Q: What does LDA (VWN) give for trigonal K3Cl2Br in P-3m1, trigonal (biaxial ε∥ = -2%, (0001) plane)?
A: The mean electron effective mass is 0.37 electron masses.

Q: What does LDA give for trigonal In2GaAlN4 (indium gallium aluminum nitride) in P3m1, trigonal (biaxial ε∥ = -1%, (0001) plane)?
A: The mean electron effective mass is 0.10 electron masses.

Q: What does LDA give for 2H-silicon carbide (under uniaxial strain of -1.5% in the [0001] direction)?
A: The mean electron effective mass is 0.35 electron masses.
When unstrained SiC (phase not stated) is measured, the electron mass is 0.6 m_e.

Task: estimate the PW91 result for Be2LuN2Cl in P-6m2.
Answer: mean electron effective mass 0.93 electron masses

Q: What does r²SCAN give for a sheet of BiSbSe3?
A: The mean electron effective mass is 0.13 electron masses.

Q: What does PBEsol give for rhombohedral InGa2AlO6 (indium gallium aluminum oxide) in R3, rhombohedral (+3% strain along [1-100], no Poisson relaxation)?
A: The mean electron effective mass is 0.23 electron masses.

Q: What does GLLB-SC give for monoclinic BeHg3Zn2Te6 (beryllium mercury zinc telluride) in Cm, monoclinic?
A: The mean electron effective mass is 0.04 electron masses.

Task: estimate the LDA result for Sn2SSe3 in P-3m1.
Answer: mean electron effective mass 0.32 electron masses

Q: What does vdW-DF-cx give for rhombohedral Sc2InAl2N5 (scandium indium aluminum nitride) in R3m, rhombohedral (ordered R3m structure with 12% unlike-atom pairs)?
A: The mean electron effective mass is 0.58 electron masses.

Q: What does PBEsol give for zinc-blende aluminum phosphide in F-43m, cubic?
A: The mean electron effective mass is 0.32 electron masses.

Q: What does LAK give for rhombohedral LiSbTe2 in R-3m, rhombohedral (remark: doubtful)?
A: The mean electron effective mass is 0.23 electron masses.

Q: What does PBEsol give for tetragonal potassium tetrafluorochlorate in I4/mcm, tetragonal?
A: The mean electron effective mass is 1.58 electron masses.

Task: estimate the LDA result for Cs2PbSnBr6 in Fm-3m (+1.6% uniaxial strain along [001]).
Answer: mean electron effective mass 0.12 electron masses

Task: estimate the LDA result for rhombohedral CdPbSTe in R3m, rhombohedral.
Answer: mean electron effective mass 0.15 electron masses

Task: estimate the PBE+U result for orthorhombic SrAl2HfO6 (strontium aluminum hafnium oxide) in Imm2, orthorhombic.
Answer: mean electron effective mass 1.20 electron masses

Q: What does PBE give for Ge2STe in Pm?
A: The mean electron effective mass is 0.23 electron masses.